[Hg(NH3)2(H2O)2]²⁺ in aqueous solution (seesaw-shaped, spin multiplicity 1) was studied in B3LYP-D4/C-PCM with 12 explicit outer waters, where its mean bond length from Hg to ammonia equals 2.106 Å, its mean bond length from Hg to water equals 2.739 Å, its number of hydrogen bonds donated to the outer waters equals 8 and its number of hydrogen bonds accepted from the outer waters equals 1.

the reaction cyclo[CH2CH2CH2CH2CH2CH]* → cyclo[CH2CH2CH2CH2CHCH]* + H* on Rh(211) was studied in rev-vdW-DF2 (remark: this method missed its lab check), where its activation barrier from the adsorbed reactant equals 0.15 eV.

Si(OEt)4 adsorbed on dried amorphous SiO2, with strained, exposed Si and 1.4 free OH per nm² (coverage 0.69 per nm², reacted: split into SiC6H15O3 (on O) and C2H5O (on Si), 1 Si-O bond opened) was studied in ωB97M-V//r²SCAN+rVV10 (remark: the same calculation in r2SCAN+rVV10 missed its lab check; one small patch, and a learned potential made the glass; the surface is metastable, as it has a lower form; other products may be lower), where its reactive adsorption energy from the gas (negative if exothermic) equals -2.44 eV.

a Mo adatom on Au(100) was studied in RPBE (remark: the same calculation in r2SCAN+rVV10 missed its lab check on barriers; the adatom is metastable, as it's lower once it enters or rearranges the surface; functionals disagree on its spin), where its hopping diffusion barrier in the easiest direction equals 0.756 eV and its barrier for exchange with a surface atom equals 0.072 eV.

Within hybrid DFT (HSE06), Te_O in monoclinic HfO2 (3-coordinate O site, mean O–Hf bond length 2.08 Å, spin-only moments 0 μB (charge +2) and 1 μB (charge +1)) (remark: it has rearranged away from the named sites; one charge is never the lowest (negative U)) is found to have a transition level above valence band (+2/+1) of 3.13 eV and a transition level below conduction band (+2/+1) of 2.59 eV.

Within LAK on r²SCAN geometries, an In atom (bonded to 5 O; 3.05 Å from the defect) at interstitial H (charge +1; as a hydroxyl; nearest metals Ga at 2.5 Å, Zn at 2.5 Å, Zn at 2.7 Å, Ga at 2.8 Å and Ga at 3.0 Å) in InGaZnO4 in the amorphous phase (remark: such values missed their lab check, which had only other elements; a learned potential made the glass; includes a lasting rearrangement of the glass) is found to have a quadrupole coupling C_Q of ¹¹⁵In of 118 MHz.

Within CCSD(T)//ωB97X-D3(BJ), the gas-phase dissociation NbMe → Nb + CH3 (remark: not checked against measurements) is found to have a bond dissociation energy at 0 K of 2.54 eV.

Within ωB97X-D3(BJ), gaseous ZrCl3(NHMe) (name: trichloro(methylamido)zirconium) is found to have a Hirshfeld charge on the Zr atom of 0.65 e, a least positive Hirshfeld charge on one Cl atom of -0.20 e, a most positive Hirshfeld charge on one Cl atom of -0.19 e and a Hirshfeld charge on the methylamido ligand of -0.06 e.

Within PBEsol ΔSCF on r²SCAN+rVV10 geometries, an O atom (bonded to Mo, and to 3 Mo of the surface) of intact adsorbed MoO2Cl2 on Mo(110) slab with a p(2×1) array of O adatoms in threefold-coordinated hollows (½ monolayer) (adsorbate coverage of 0.89 per nm²) (remark: not checked against measurements; partly dissociated, with a bond stretched by over 18%) is found to have a core-level O 1s binding-energy shift (relative to O bonded to Mo in gaseous MoO2Cl2, after adding the adsorbate-free surface's work function) of -2.29 eV.

The reaction O-H* + TiCl4 → O-TiCl3* + HCl (first ligand exchange) on hydroxyl-terminated α-Al2O3(0001), 15.3 bridging OH per nm² (periodic surface cell, 1.37 nm²) was studied in rev-vdW-DF2//r²SCAN+rVV10 (remark: r2SCAN+rVV10 missed its lab check on barriers), where its activation barrier (from an intermediate) equals 0.60 eV, its transition-state energy (relative to the separated reactants) equals -0.71 eV, its reverse barrier (from an intermediate) equals 0.63 eV and its overall barrier (largest rise from any state to a later one, desorption included) equals 1.11 eV.

Within r²SCAN+rVV10, a (001) superlattice of rutile TiO2 and SiO2 (2 and 2 cation planes in turn, stress-free, space group P-421m, the ideal rutile cell's axes a ≤ b) (remark: not checked against measurements; functionals disagree on whether it's polar; undoped rutile TiO2 comes out much too soft) is found to have an ionic polarization from formal charges of 0.0 μC/cm².

Within r²SCAN ΔSCF, a Ga atom (with a share of the trapped electrons; neighbours O at 1.88, 1.93 and 1.97 Å; nearest metal Zn at 2.97 Å; 1.75 Å from the defect) at an O vacancy (charge 0; the missing O was bonded to 1 In, 1 Ga and 1 Zn; nearest metals Ga at 1.7 Å, In at 1.8 Å, Zn at 2.5 Å, Zn at 3.3 Å and Zn at 3.5 Å) in amorphous In-Ga-Zn-O (In:Ga:Zn = 1:3:6) (remark: not checked against measurements; a learned potential made the glass) is found to have a core-level Ga 2p binding-energy shift (relative to its element's mean in the defect-free film) of -0.41 eV.